{"compound": "AlZr2Se6", "space_group": "R-3m", "method": "r2SCAN+rVV10", "volume [Å³ per atom]": 24.5}